Calculated properties

anatase TiO₂, chromium replacing titanium (CrTi), charge +1, spin 1/2, about Cs symmetry, nucleus: Cr with 6 O at 1.63 to 2.07 Å, part of the defect and with the most spin | PBEsol on HSE06 geometries (remark: transition-metal guests' couplings missed their lab check; the orbital term is left out, and may be large) | ⁵³Cr isotropic HFCC a_iso: 27.9 MHz | chromium-53 anisotropic hyperfine coupling T (A∥ = a_iso + 2T): 25.8 MHz
tetragonal SrTiO₃, chromium replacing titanium (CrTi), charge +1, spin 1/2, about C1 symmetry, nucleus: Cr with 6 O at 1.75 to 2.11 Å, part of the defect and with the most spin | PBEsol on HSE06 geometries (remark: transition-metal guests' couplings missed their lab check; some of the distortion may be the host's own; the orbital term is left out, and may be large) | ⁵³Cr isotropic HFCC a_iso: 25.8 MHz | chromium-53 anisotropic hyperfine coupling T (A∥ = a_iso + 2T): 23.6 MHz